First-principles data

* Sc2Ni2SnS (R3m), (0001) biaxial strain, ε = -2%: DFT (PBEsol) strain along the (0001) plane normal 1.378 %
* Tl2Pb2CuO6 (I4/mmm): DFT (PBE) V/N 15.5 Å^3/atom